DLPNO-CCSD(T)/CBS//B3LYP-D4 plus ωB97M-V/SMD solvation predicts that the aqueous reaction CH3COOH + Ga(OH)2(PH2)(H2O) → Ga(OH)2(OC(O)(CH3))(H2O) + PH3 (1 M undissociated species in pure water, implicit solvent only) (remark: checked against only a few measurements) has a Gibbs free energy change for the reaction at 25 °C of -29.0 kJ mol⁻¹.
ωB97M-V/SMD//B3LYP-D4 predicts that the process H₂O₂ + SiH(GeH₃)(SiH₃)₂ → H₂O + SiH(SiH₃)₂(OGeH₃) in the aqueous phase (1 M undissociated species in pure water, implicit solvent only) (remark: checked against only a few measurements) has a Gibbs free energy change for the reaction at 25 °C of -403.6 kJ mol⁻¹ and an electronic reaction energy of -417.6 kJ mol⁻¹.
PBE0-D3(BJ)/SMD//B3LYP-D4 gives the aqueous reaction Si(CH3)3(NHSi(NH2)3) + H3PO4 → Si(CH3)3(NH2) + Si(NH2)3(OP(O)(OH)2) (undissociated molecules at 1 mol/L in pure water, no explicit solvent) (remark: checked against only a few measurements) a Gibbs free energy change for the reaction at 25 °C of -78.4 kJ mol⁻¹.
LC-ωPBE-D3(BJ)/SMD//B3LYP-D4 gives the aqueous-phase conversion of Hf(OH)₃(OHf(OH)₃) and H₃PO₄ into P(O)(OH)₂(OHf(OH)₃) and Hf(OH)₄ (1 M undissociated species in pure water, implicit solvent only) (remark: checked against only a few measurements) a Gibbs free energy change for the reaction at 25 °C of -24.4 kJ mol⁻¹.
r2SCAN-D4/SMD//B3LYP-D4 predicts that the process Cl₂ + Ge(OH)₂(SiH₃)₂ → GeCl(OH)₂(SiH₃) + SiH₃Cl in the aqueous phase (1 M undissociated species in pure water, implicit solvent only) (remark: checked against only a few measurements) has a Gibbs free energy change for the reaction at 25 °C of -351.2 kJ mol⁻¹.
PBE0-D3(BJ)/SMD//B3LYP-D4 gives the aqueous reaction Si(CH3)2(NH2)(NHSiH3) + HF → SiF(CH3)2(NH2) + SiH3(NH2) (undissociated molecules at 1 mol/L in pure water, no explicit solvent) (remark: checked against only a few measurements; the continuum hydrates HF too weakly) a Gibbs free energy change for the reaction at 25 °C of -82.3 kJ mol⁻¹.
LC-ωPBE-D3(BJ)/SMD//B3LYP-D4 predicts that the aqueous reaction B(OH)2(NHBH2) + H2O → BH2(NH2) + B(OH)3 (undissociated molecules at 1 mol/L in pure water, no explicit solvent) (remark: checked against only a few measurements) has a Gibbs free energy change for the reaction at 25 °C of -45.9 kJ mol⁻¹.
r2SCAN-D4/SMD//B3LYP-D4 gives the process H₂O + Si(OH)₃(SiH₂OH) → SiH₃(OH) + Si(OH)₄ in the aqueous phase (1 M undissociated species in pure water, implicit solvent only) (remark: checked against only a few measurements) a Gibbs free energy change for the reaction at 25 °C of -134.3 kJ mol⁻¹.
ωB97M-V/SMD//B3LYP-D4 predicts that the process Si(OCH₃)(OSiH₃)₃ + H₂O → Si(OH)(OCH₃)(OSiH₃)₂ + SiH₃(OH) in the aqueous phase (1 M undissociated species in pure water, implicit solvent only) (remark: checked against only a few measurements) has a Gibbs free energy change for the reaction at 25 °C of 5.5 kJ mol⁻¹ and an electronic reaction energy of 20.3 kJ mol⁻¹.
r2SCAN-D4/SMD//B3LYP-D4 predicts that the process Si(CH₃)(OSiH₃)₃ + H₂O → CH₄ + Si(OH)(OSiH₃)₃ in the aqueous phase (1 M undissociated species in pure water, implicit solvent only) (remark: checked against only a few measurements) has a Gibbs free energy change for the reaction at 25 °C of -99.1 kJ mol⁻¹.
ωB97M-V/C-PCM//B3LYP-D4 predicts that the aqueous reaction CH3C(O)OOH + SiH(OH)(PH2)(SiH3) → CH3COOH + Si(OH)2(PH2)(SiH3) (undissociated molecules at 1 mol/L in pure water, no explicit solvent) (remark: checked against only a few measurements) has a Gibbs free energy change for the reaction at 25 °C of -435.7 kJ mol⁻¹.
LC-ωPBE-D3(BJ)/SMD//B3LYP-D4 predicts that H₃PO₄ + GeCl(OH)₂(OGeH₃) → P(O)(OH)₂(OGeCl(OH)₂) + GeH₃(OH) in water (1 M undissociated species in pure water, implicit solvent only) (remark: checked against only a few measurements) has a Gibbs free energy change for the reaction at 25 °C of 7.7 kJ mol⁻¹.